r2SCAN+rVV10 gives the band of the O-H stretch of OH bonded to Al (one mode per cell) on AlN(0001) with 0.75 ML OH and 0.25 ML H2O on the top-layer Al atoms (cell area 1.0 nm²) (remark: the slab has an unscreened polarization field) a mean length of the stretching bonds of 0.962 Å.
DFT-HSE06 predicts that Mg on Si's site next to P on C's site in 4H-SiC (P63mc) (4H polytype, charge +2, spin 3/2, on the quasi-cubic site of C and the quasi-cubic site of Si, about C3v symmetry) (remark: such values missed their lab check; not corrected for spin contamination) has a zero-field splitting D (spin-spin part only) of 604 MHz and a size of the zero-field splitting E (spin-spin part only) of 0.00 MHz.
DD-PBE0 on HSE06 geometries gives a complex of Ag incorporated on the Zn sublattice and In incorporated on the Zn sublattice (Ag_Zn–In_Zn) in zincite (ZnO) (charge +1, spin 1/2, about C1 symmetry, nucleus: Ag with 4 O at 2.06 to 2.38 Å, part of the defect and with the most spin) (remark: transition-metal guests' couplings missed their lab check; the orbital term is left out, and may be large) an isotropic ¹⁰⁷Ag hyperfine coupling a of 50.1 MHz and an axial ¹⁰⁷Ag hyperfine coupling b (A∥ = a + 2b) of 25.8 MHz.
ωB97M-V//ωB97X-D3(BJ) predicts that a gas-phase intermediate on the protolysis route from MoO(NH2)2Cl2 + NH3 to MoO(NH2)3Cl + HCl (on the singlet surface, old H-N bond retained and new Mo-N bond formed, other reacting bonds absent) (remark: not checked against measurements) has an enthalpy at 298 K relative to the separated reactants of 2.1 kJ/mol.